Formula	Symmetry	System	Theory	Result	lab value
K2MgF4	I4/mmm	-	PBE0	total magnetic moment per atom 0.00 μB per atom	-
AlP2O5N	Fmm2	-	DD-r2SCANH	lowest direct band-to-band transition energy minus band gap in DD-r2SCANH 0.03 eV	-
LiCr2MoO6	P1	-	PBE	mean atomic volume 10.0 A^3/atom	-
triclinic NbHfYO6	P-1	-	r2SCAN	formation enthalpy -3.55 eV per atom	-
trigonal Ta2ZnO6	P312	-	G0W0@r2SCAN (with r2SCAN's spin-orbit coupling added)	calculated lowest direct G₀W₀ quasiparticle gap including SOC 4.74 eV; calculated G0W0+SOC direct–fundamental gap difference 0.01 eV	-
rhombohedral RbTaB2O6	R-3	-	r2SCAN	mean atomic volume 13.2 A^3/atom	-
hexagonal Ir3TmB2	P6/mmm	-	PBE	formation enthalpy -0.68 eV per atom	-
CuTaS2	P63/mmc	-	r2SCAN	mean atomic volume 15.3 A^3/atom	-
orthorhombic NiWSi	Imma	-	r2SCAN	calculated band-gap energy 0.00 eV	-
LaThPN4	P21/m	-	HSE06	calculated min. direct gap 3.39 eV	-
rhombohedral MoZnMg2O6	R3	-	r2SCANh	formation enthalpy -2.34 eV per atom	-
hexagonal Ni5Np	P6/mmm	-	PBEsol	f-electron excitation energy to the unoccupied bands in the Hubbard-I approximation 4.3 eV	-
cubic NiRb2H6	Fm-3m	-	DD-r2SCANH with spin-orbit coupling	lowest direct band-to-band transition energy minus band gap in DD-r2SCANH 0.00 eV	-
rhombohedral Tc2CuLaO6	R32	-	r2SCAN	formation enthalpy -1.94 eV per atom	-
rock-salt FeN	-	-	r2SCAN	maximum local moment m_max 3.58 μ_B; μ_0M_s 0.00 T; abs(P(EF)) 0.0 %; energy change from FM to the most stable non-FM ordering -62.3 meV per magnetic atom	-
monoclinic Ca2BaI3Br3	P2_1/m	-	PBE	formation enthalpy -1.89 eV per atom	-
monoclinic ordered Cs1.5Li0.5S	P2_1/m	-	r2SCAN	total magnetic moment per atom 0.00 μB per atom	-
tolbachite (CuCl2)	-	-	r2SCAN	formation enthalpy -0.76 eV per atom	formation enthalpy -220.1 kJ/mol, or -0.7604 eV/atom (298 K)
hexagonal BiMn2Sb	P-6m2	transition: Curie	PBE linear response	Weiss constant θ from linear-response Jij 733 K; magnon bandwidth from linear-response theory 163 meV	-
monoclinic VCs3Cl6	P2_1/c	-	PBE	total magnetic moment per atom 0.00 μB per atom	-
orthorhombic CoAsP2	Imm2	-	r2SCAN+rVV10	calculated density 5.39 g/cc; formation energy ΔEcp relative to the most competing phases 27 meV/atom; cohesive energy per atom 4.21 eV per atom; electronic DOS g(EF) 0.01 per eV per atom	-
cubic BeTi	Pm-3m	nonmagnetic calculation	r2SCAN	calculated band-gap energy 0.00 eV	-
orthorhombic RhMn2S4	Imma	-	r2SCAN+rVV10	mean atomic volume 18.1 A^3/atom	-
orthorhombic YBaAgS3	Cmcm	-	PBE	calculated density 4.84 g/cc; formation energy ΔEcp relative to the most competing phases 1 meV/atom; cohesive energy per atom 4.63 eV per atom	-